Simulation summary

GeH2SI2 (Cmc2_1, no. 36)
functional: r2SCAN+rVV10
I 5p orbital occupancy per atom: 5.3
occupied I 5p band centre relative to the VBM: -1.82 eV

Tl2ZnBr3Cl (P21/m)
functional: hybrid DFT (HSE06)
calculated minimum direct band gap: 4.28 eV
calculated fundamental gap including spin–orbit effects: 3.82 eV
calculated minimum direct band gap with spin-orbit coupling: 3.88 eV

Ba2IClF2 (P4mm, no. 99)
functional: r2SCAN shifted to the HSE06 gap + spin-orbit coupling
refractive index in the long-wavelength limit: 1.79
high-frequency dielectric constant: 3.19
589 nm refractive index: 1.82
birefringence in the long-wavelength limit: 0.021
birefringence (λ = 589 nm): 0.023
Abbe number (ν_d): 38

Ti4InSb (C2/m, no. 12)
functional: DFT (r2SCAN)
magnitude of the Ti spin magnetic moment with spin-orbit coupling: 0.56 μ_B